DFT results

a-InGaZnO4 (low density, 5.24 g/cc), In atom (bonded to 4 O; 3.37 Å from the defect) at interstitial H (charge -1; as H on metal; nearest metals Zn at 1.7 Å, Zn at 1.8 Å, In at 3.1 Å, In at 3.4 Å and Zn at 3.7 Å)
functional: HSE06 on r²SCAN geometries
remark: such values missed their lab check, which had only other elements; a learned potential made the glass; the structure isn't a minimum in HSE06; usually not the lowest form at this charge; includes a lasting rearrangement of the glass
quadrupole coupling constant C_Q of ¹¹⁵In: -353 MHz

one He atom on free-standing pristine monolayer 1T-HfS2
functional: r²SCAN+rVV10
remark: r2SCAN+rVV10 missed its lab check on the few such cases measured; bonds of the sheet break open
permeation transition-state energy relative to the gas phase: 3.49 eV
energy barrier E_b for crossing the membrane from the physisorption well: 3.50 eV